Formula	Case	Functional	Remark	Interlayer spacing between cation layers 1 and 2 (numbered from the surface, averaged over both faces) [Å]	Interlayer spacing between cation layers 2 and 3 (numbered from the surface, averaged over both faces) [Å]	Interlayer spacing between cation layers 3 and 4 (numbered from the surface, averaged over both faces) [Å]
freestanding (010)-oriented monoclinic ZrO2 (P21/c) thin film with a thickness of 6 cation layers	in-plane lattice constants optimized, areas taken before relaxation, unpassivated	r2SCAN+rVV10	not checked against measurements	2.439	2.686	2.620